DFT results

Formula  Symmetry  System  Theory  Remark  Result
Ra2VNbO6  Fm-3m  -  GGA-PBEsol  not the ground state  electronic DOS in a window of about ±0.4 eV centered on the Fermi energy 0.327 states/eV per atom; DOS spin polarization near EF 65.11 %; largest local spin magnetic moment μ_spin 1.350 Bohr magnetons
Ba2Sr2Ca3  R-3m  neutral Sr-on-Ca antisite (next to 2 Ba and 6 Sr), 28-atom cell  r2SCAN meta-GGA  -  electronic DOS in a window of about ±0.4 eV centered on the Fermi energy 1.383 states/eV per atom
MgHfPtPd  F-43m, cubic  (110) facet, 11.4-Å-thick slab  HISS  doubtful  electronic DOS in a window of about ±0.2 eV centered on the Fermi energy 0.454 states/eV per atom
CaMgYZn  P4mm, tetragonal  (110) facet, 10.1-Å-thick slab  HSE12s  -  electronic DOS in a window of about ±0.2 eV centered on the Fermi energy 0.645 states/eV per atom
Ca2PtO4  Pbam, orthorhombic  (100) facet, 14.3-Å-thick slab  HISS+SOC  -  calculated min. direct gap 2.255 eV
YPdNiIn  F-43m, cubic  (110) facet, 7.0-Å-thick slab  HSE06 hybrid DFT  doubtful: it includes the strain energy of another functional's geometry  E_surf 1.09 J/m^2
InAl2P2As  P63mc, hexagonal  (10-10) facet, 10.4-Å-thick slab  r2SCAN meta-GGA  -  E_vac − E_CBM 3.84 eV
FrLuS2  R-3m, rhombohedral  (11-20) facet, 9.9-Å-thick slab  HSE06 hybrid DFT  -  ionization potential (IP) 4.40 eV
Cd3Zn2S2Se3  R3m, rhombohedral  -  HSE06 hybrid DFT  -  calculated energy band gap 1.59 eV
V2Se3  C2/m, monoclinic  -  r2SCAN+D3(BJ)  -  calculated energy band gap 0.00 eV
Sr2Ag3GaAl4  P-4m2  Zr substituting for Sr, 12.5% Zr  r2SCAN meta-GGA  -  electronic DOS in a window of about ±0.4 eV centered on the Fermi energy 0.403 states/eV per atom
CdZn2Se3  P21/m, monoclinic  sheet, 1-layer  optPBE-vdW  -  ionization potential (IP) 6.16 eV
HfAuCuIn  F-43m, cubic  (110) facet, 4.6-Å-thick slab  optB88-vdW  -  electronic DOS in a window of about ±0.2 eV centered on the Fermi energy 0.688 states/eV per atom
Mg7Sn  I4/mmm, tetragonal  (100) facet, 4.5-Å-thick slab  HSE06 hybrid DFT  doubtful  electronic DOS in a window of about ±0.2 eV centered on the Fermi energy 0.538 states/eV per atom
Hf4GeC2P  P-6m2, hexagonal  (11-20) facet, 5.0-Å-thick slab  GGA-PBEsol  -  WF 3.64 eV
V12MnAl3  Pmmm  -  r2SCAN meta-GGA  -  cell length a 4.727 angstrom; lattice constant b 4.744 angstrom; c 9.504 angstrom